Computed values

Formula; Space group; System; Method; Remark; Result; experimental value
orthorhombic AlHo₂Si₂(121) surface; Immm; -; r²SCAN; on (121), next to Ho and Si; "barrier to splitting adsorbed H2 in r2SCAN 0.44 eV; barrier to splitting gaseous H2 in r2SCAN 0.21 eV; energy of H2's fragments side by side in r2SCAN -0.31 eV; transition-state energy for splitting H2 in r2SCAN 0.21 eV"; -
cubic nickel monoxide; Fm-3m; -; r²SCAN; -; bulk modulus 218 GPa; bulk modulus 199 GPa (bunsenite, isothermal, XRD compression)
arsenopyrite (iron sulfarsenide); -; Co on the Fe site (Co_Fe); derived from HSE06, and from the study of a defect (r²SCAN, against HSE06's band edges); -; formation energy of the ionised donor at the conduction-band bottom 1.04 eV; -
Co2TaSe2; Pnma; -; r²SCAN+rVV10; -; exfoliation energy 25.11 meV/Å²; -
beta-trizinc bis(orthophosphate); P2₁/c; -; r²SCAN; -; net magnetic moment 0.00 μB/atom; -
orthorhombic cesium pentafluorotellurate(IV); Pnma; -; HSE; -; "calculated least direct gap 6.36 eV; calculated band gap with spin-orbit coupling 6.28 eV"; -
hexagonal HfNi₂Sb; P6₃/mmc; species: O2; r²SCAN; -; "energy given off on taking up O2 9.63 eV per molecule; mass that the first step takes up as O2 5.1 %"; -
hexagonal CdPdPr(11-21) surface; P-62m; alt. termination; r²SCAN; -; surface energy 1.06 J/m2; -
stannite ZnCu₂GeTe₄; -; -; r²SCAN+rVV10; -; "elongation of the equilibrium shape 1; flatness of the equilibrium shape 1.02; share of the equilibrium shape on its main form of face 30 %; mean surface energy of the equilibrium shape 0.53 J/m²; formation energy of a 5 nm particle -0.094 eV per atom; sphericity of the equilibrium shape 0.96"; -
Heusler ScPd2Al; Fm-3m; -; DFT-LDA; -; "shear modulus 46 GPa; Young's modulus 125 GPa"; -
Rb3MnBr5; I4/mcm; -; HSE; -; calculated band gap 4.84 eV; -
Cr3VO6; R3; -; r²SCAN+U; -; volume 9.8 Å³/atom; -
monoclinic FeTlSe₂(10-1) surface; C2/m; -; r²SCAN; -; surface energy 0.14 J/m2; -
monoclinic Mo₂Nb₂C₃; C2/m; -; GGA-PBEsol; -; calculated band gap 0.00 eV; -
monoclinic Ta₂Ti₃C₄(31-2) surface; C2/m; -; r²SCAN; -; adsorption energy of whole H2O in r2SCAN -0.77 eV; -
beta-Si3N4; P63/m; -; derived from HSE06, and from the study of self-trapping (r²SCAN, with the carrier's self-interaction removed), with any spin-orbit correction; -; calculated band gap, with any spin-orbit shift, less the depth of the self-trapped hole's level 4.92 eV; -
Ca3GeN3; R-3; -; r²SCAN; -; calculated least direct gap 1.17 eV; -
monoclinic Mo₂Zr₂C₃; C2/m; -; r²SCAN; -; formation energy -0.62 eV/atom; -
orthorhombic GaPt₃La₂Si₄(130) surface; Ibam; -; r²SCAN; -; work function 3.84 eV; -
AlB2-type BaGa2; P6/mmm; -; r²SCAN; -; formation energy -0.58 eV/atom; -
eta-Fe₃Nb₃N; -; -; r²SCAN+rVV10; -; bulk modulus 223 GPa; -
orthorhombic GdO₃N; Cmme; -; HSE; -; "calculated least direct gap 3.71 eV; calculated band gap with spin-orbit coupling 3.71 eV"; -
trigonal Mg₂CaAs₂; P-3m1; -; HSE; -; "calculated least direct gap 2.43 eV; calculated band gap with spin-orbit coupling 1.84 eV"; -
stannite-type copper magnesium tin selenide; -; -; r²SCAN; -; formation energy -0.62 eV/atom; -